Simulation summary

We ran GGA-PBEsol on Mo2TiZrSi2 in P4mm and found that its formation energy is -0.60 eV/atom.

When TiZr2NbN2 in Amm2 is calculated with SevenNet-0 (machine-learned potential), the formation energy is -1.15 eV/atom.

When Zn2AuSrGe in I4mm is calculated with AM05, the formation energy is -0.46 eV/atom.

We ran HSE06 hybrid DFT on ZnNaAs in P63mc (remark: doubtful: it includes the strain energy of another functional's geometry) and found that its formation energy is -0.45 eV/atom.